Calculated properties

| compound | system | functional | remark | result |
|---|---|---|---|---|
| reaction Al(EtCp)Cl2* → AlCl2* + (EtCp)* on Al-terminated RuAl(100) | - | optB88-vdW//rev-vdW-DF2 | this method puts whole depositions too far uphill | ΔrE for separately adsorbed species 0.44 eV |
| H-passivated AlN(0001), except at the reaction site | reaction NH2* + H* → NH* + H2(g) (elimination from an adsorbed fragment; the group's H leaves with the other site's H) at two neighbouring top atoms (Al-NH2 and Al-H), H on 3 of every 4 surface atoms, 1.00 nm² slab cell | rev-vdW-DF2//r2SCAN+rVV10 | not checked against measurements; the surface rearranged as it relaxed | reaction energy to the separated products 0.82 eV; ΔE(ads. products), pre-desorption reaction energy 0.52 eV; E_des of the gaseous product 0.30 eV |
| the reaction Ir(acac)(CO)2* → Ir(CH3C(O)CC(CH3)O)(CO)2* + H* on Ir(211) | acac: acetylacetonate | optB88-vdW//rev-vdW-DF2 | this method puts whole depositions too far uphill | ΔrE for separately adsorbed species -0.38 eV |
| a-Ta2O5 (4.7 OH/nm²) | reaction MoO2Br2 → MoO2Br* + Br*, slab cell with a surface area of 1.27 nm² | ωB97M-V//r2SCAN+rVV10 | not checked against measurements; one patch of a glass that a learned potential made; other bonds change too; the slab has a lower form | reaction energy from the separated reactants to the adsorbed products, with the surface annealed -2.03 eV |
| the reaction Al(N(CH3)2)3* → Al(N(CH3)2)2* + N(CH3)2* on Al/Ir-terminated IrAl(110) | - | optB88-vdW//rev-vdW-DF2 | this method puts whole depositions too far uphill | ΔrE for separately adsorbed species -0.03 eV |
| the reaction MoOI2* → MoI2* + O* on Mo(321) | - | rev-vdW-DF2 | this method puts whole depositions too far uphill; a bond is so stretched that an adsorbate may be little more than its pieces | ΔrE for separately adsorbed species -0.27 eV |
| β-Si3N4(0001) with NH2 and NH coverages of 6.0 and 6.0 nm⁻² | etch step (*N)2(*NH)SiF + PF5(g) → (*N)2SiF2···*NH(PF4) (PF5 adding across the Si-N back bond (to *NH)), 1.50 nm² slab model | r2SCAN+rVV10 | not checked against measurements; other bonds change too | E(product) − E(separated reactants) 3.68 eV |
| CCCHCHC(C)CC(a) → CHCHCC(a) + CCCC(a) on the ruthenium (10-15) surface | - | optB88-vdW//rev-vdW-DF2 | not checked against measurements | ΔrE for separately adsorbed species 0.28 eV |
| the reaction CH3C(C)CH2* → CH2C(C)CH2* + H* on Al-terminated Al3Ta(110) | - | rev-vdW-DF2 | not checked against measurements | ΔrE for separately adsorbed species 0.47 eV |
| reaction Ni(iPr-amd)2* → Ni(iPr-amd)* + iPr-amd* on Al/Ni-terminated NiAl(110) | iPr-amd: N,N'-diisopropylacetamidinate | rev-vdW-DF2 | this method puts whole depositions too far uphill | ΔrE for separately adsorbed species -1.42 eV |
| bare Rh(111) | reaction AlHMe2 → AlMe2* + H* (dissociative adsorption), 0.99 nm² cell | rev-vdW-DF2//r2SCAN+rVV10 | not checked against measurements; its electronic state is in doubt; other bonds change too; r2SCAN+rVV10's magnetism here may be an artefact | energy of the product relative to the separated reactants -3.09 eV |
| the reaction Si2H6* → 2 SiH3* on Si-terminated tetragonal MoSi2(112) precovered with 7.3 O per nm² | 1.24 nm² cell | RPBE//rev-vdW-DF2 | not checked against measurements; the surface itself rearranges; the layer rearranges into a lower form than its reference; the layer has a lower arrangement that the search missed; may include a further rebuilding of the surface | ΔrE for separately adsorbed species -1.64 eV |
| dissociation of adsorbed MoF6 into adsorbed MoF5 and F on Mo/N-terminated β-Mo2N(001) | - | RPBE//rev-vdW-DF2 | this method puts whole depositions too far uphill | ΔrE for separately adsorbed species -2.12 eV |
| hydrogenated amorphous silicon carbonitride (SiCN:H) with 39% H (modelled as Si36N22C28H54) | reaction Si-CH3 + HF → Si-F + CH4 of one molecule with one Si-CH3 bond, at one 1.86 Å bond picked as typical, with the attacked Si bonded to 3 N and 1 C, and the leaving C to 3 H and 1 Si at angles of 109°, 112° and 113° to the bond | PBE0-D3(BJ) on r2SCAN+rVV10 geometries | the same calculation in r2SCAN+rVV10 missed its lab check on reaction energies; the glass is a bond-switching model | E(reacted glass) + E(gas-phase by-product) − E(pristine glass) − E(gas-phase reactant) -1.51 eV |
| Al(CH3CH(CH2)CH3)2* + CoCl2* → Al(CH3CH(CH2)CH3)2Cl* + CoCl* on the Al/Co-terminated CoAl(110) surface | - | optB88-vdW//rev-vdW-DF2 | this method puts whole depositions too far uphill; the program warned about an electronic state | ΔrE for separately adsorbed species -0.26 eV |
| the reaction BH2F* → BHF* + H* on W(110) | - | optB88-vdW//rev-vdW-DF2 | not checked against measurements | ΔrE for separately adsorbed species -0.33 eV |